ZrSnS₃Se in Pmn2₁, No. 31, free-standing 2D crystal, layer count 1 by LDA (remark: doubtful) => workfunction 6.41 eV
Ti3In in Fm-3m, (110) surface, 6.9 Å film by r2SCAN (remark: doubtful: the cell's symmetry or starting geometry may have kept it from a lower structure) => maximum local spin moment 1.488 μ_B
Fe₅Ni₇ in C2/m, No. 12 by PBEsol (remark: without LO-TO splitting) => highest Γ-point phonon frequency 305 cm-1
Sc4In3AlN8 in R3m by MACE-MPA-0 (machine-learned potential) => C44 97.33 GPa, ν (Hill average) 0.256
BaV3O8 in P21/m, La substituting for Ba, 1 in 4 by HSE06 => theoretical highest occupied to lowest unoccupied eigenvalue gap 0.508 eV, total magnetization of the cell 5 μ_B, maximum local spin moment 0.834 μ_B
hcp Ag in P63/mmc, Li substituting for Ag, 1 in 36 by rev-vdW-DF2 (remark: doubtful: it includes the strain energy of another functional's geometry) => ΔE_sub -0.52 eV
K₂Li₂ZrTe₄ in C2, No. 5, Sb_Zr center, 1/4 substitution by PBEsol => ΔE_sub 3.07 eV
TeAsCl in P6₃mc, No. 186, free-standing 2D crystal, layer count 2 by rVV10 => harmonic average of the effective mass of holes over crystal directions 0.953 m_0
Co₃Sn₇ in Im3̄m, No. 229, v_Sn (q = 0) center (7-fold site), supercell size: 40 atoms by SCAN+rVV10 => N(E) within ~0.4 eV of EF 0.430 states/eV per atom
Ga₅PAs₃Sb in R3m, No. 160 by r²SCAN+rVV10+SOC (remark: doubtful: it includes the strain energy of another functional's geometry) => formation energy per atom -0.37 eV atom⁻¹
La2Ir2Pt2P3 in I-4m2 by HISS => N(E) within ~0.2 eV of EF 0.238 states/eV per atom
rock-salt PbSe in Fm-3m, P substituting for Pb, 1 in 16 by PBEsol => ΔE_sub 2.23 eV